{"formula": "Yb(CO3)(OH)", "sg": "P212121", "xc": "r2SCAN shifted to the HSE06 gap", "threshold energy for direct absorption of 1 per micrometer [eV]": 4.49, "calculated blueshift of the absorption onset from the bandgap [eV]": 0.01, "threshold energy for direct absorption of 10 per micrometer [eV]": 4.57, "coefficient of direct absorption for 589 nm light [per μm]": 0.00, "photovoltaic efficiency limit of a 0.5 μm film from direct optical transitions [%]": 0.0}
{"formula": "C₁₂H₈CuN₅S₂", "sg": "No. 2", "xc": "r2SCAN+rVV10 shifted to the HSE06 gap", "threshold energy for direct absorption of 1 per micrometer [eV]": 3.35, "calculated blueshift of the absorption onset from the bandgap [eV]": 0.11, "threshold energy for direct absorption of 10 per micrometer [eV]": 4.17, "coefficient of direct absorption for 589 nm light [per μm]": 0.00, "photovoltaic efficiency limit of a 0.5 μm film from direct optical transitions [%]": 2.0}
{"formula": "RbBaPS₄", "sg": "No. 62", "xc": "r2SCAN+rVV10 shifted to the HSE06 gap", "threshold energy for direct absorption of 1 per micrometer [eV]": 3.93, "calculated blueshift of the absorption onset from the bandgap [eV]": 0.67, "threshold energy for direct absorption of 10 per micrometer [eV]": 4.77, "coefficient of direct absorption for 589 nm light [per μm]": 0.00, "photovoltaic efficiency limit of a 0.5 μm film from direct optical transitions [%]": 0.3}
{"formula": "KOCN", "sg": "Ima2", "xc": "r2SCAN shifted to the HSE06 gap", "threshold energy for direct absorption of 1 per micrometer [eV]": 7.15, "calculated blueshift of the absorption onset from the bandgap [eV]": 0.79, "threshold energy for direct absorption of 10 per micrometer [eV]": 8.01, "coefficient of direct absorption for 589 nm light [per μm]": 0.00, "photovoltaic efficiency limit of a 0.5 μm film from direct optical transitions [%]": 0.0}
{"formula": "C10H12BrNO2", "sg": "P21", "xc": "r2SCAN+rVV10 shifted to the HSE06 gap", "threshold energy for direct absorption of 1 per micrometer [eV]": 4.68, "calculated blueshift of the absorption onset from the bandgap [eV]": 0.00, "threshold energy for direct absorption of 10 per micrometer [eV]": 4.69, "coefficient of direct absorption for 589 nm light [per μm]": 0.00, "photovoltaic efficiency limit of a 0.5 μm film from direct optical transitions [%]": 0.0}
{"formula": "Fe2P2O7·2H2O", "sg": "P21/c", "xc": "r2SCAN+U shifted to the HSE06 gap", "threshold energy for direct absorption of 1 per micrometer [eV]": 4.42, "calculated blueshift of the absorption onset from the bandgap [eV]": 0.34, "threshold energy for direct absorption of 10 per micrometer [eV]": 7.19, "coefficient of direct absorption for 589 nm light [per μm]": 0.00, "photovoltaic efficiency limit of a 0.5 μm film from direct optical transitions [%]": 0.0}
{"formula": "Dy6TeO12", "sg": "R-3", "xc": "r2SCAN shifted to the HSE06 gap", "remark": "4f levels left out", "threshold energy for direct absorption of 1 per micrometer [eV]": 4.76, "calculated blueshift of the absorption onset from the bandgap [eV]": 0.18, "threshold energy for direct absorption of 10 per micrometer [eV]": 6.00, "coefficient of direct absorption for 589 nm light [per μm]": 0.00, "photovoltaic efficiency limit of a 0.5 μm film from direct optical transitions [%]": 0.0}
{"formula": "C₁₁H₁₅N₃O₄S", "sg": "No. 2", "xc": "r2SCAN+rVV10 shifted to the HSE06 gap", "threshold energy for direct absorption of 1 per micrometer [eV]": 3.36, "calculated blueshift of the absorption onset from the bandgap [eV]": 0.05, "threshold energy for direct absorption of 10 per micrometer [eV]": 3.43, "coefficient of direct absorption for 589 nm light [per μm]": 0.00, "photovoltaic efficiency limit of a 0.5 μm film from direct optical transitions [%]": 1.7}
{"formula": "TlCeCoF₆", "sg": "No. 163", "xc": "r2SCAN+U shifted to the HSE06 gap", "threshold energy for direct absorption of 1 per micrometer [eV]": 6.00, "calculated blueshift of the absorption onset from the bandgap [eV]": 1.88, "threshold energy for direct absorption of 10 per micrometer [eV]": 7.57, "coefficient of direct absorption for 589 nm light [per μm]": 0.00, "photovoltaic efficiency limit of a 0.5 μm film from direct optical transitions [%]": 0.0}
{"formula": "Cs₃LaCl₆", "sg": "No. 15", "xc": "r2SCAN+rVV10 shifted to the HSE06 gap", "threshold energy for direct absorption of 1 per micrometer [eV]": 6.49, "calculated blueshift of the absorption onset from the bandgap [eV]": 0.17, "threshold energy for direct absorption of 10 per micrometer [eV]": 6.68, "coefficient of direct absorption for 589 nm light [per μm]": 0.00, "photovoltaic efficiency limit of a 0.5 μm film from direct optical transitions [%]": 0.0}
{"formula": "Cs2NpB2O7", "sg": "C2/c", "xc": "r2SCAN shifted to the HSE06 gap", "threshold energy for direct absorption of 1 per micrometer [eV]": 4.61, "calculated blueshift of the absorption onset from the bandgap [eV]": 0.84, "threshold energy for direct absorption of 10 per micrometer [eV]": 4.71, "coefficient of direct absorption for 589 nm light [per μm]": 0.00, "photovoltaic efficiency limit of a 0.5 μm film from direct optical transitions [%]": 0.0}
{"formula": "C7H9BrClNO4", "sg": "P-1", "xc": "r2SCAN+rVV10 shifted to the HSE06 gap", "threshold energy for direct absorption of 1 per micrometer [eV]": 5.21, "calculated blueshift of the absorption onset from the bandgap [eV]": 0.25, "threshold energy for direct absorption of 10 per micrometer [eV]": 5.26, "coefficient of direct absorption for 589 nm light [per μm]": 0.00, "photovoltaic efficiency limit of a 0.5 μm film from direct optical transitions [%]": 0.0}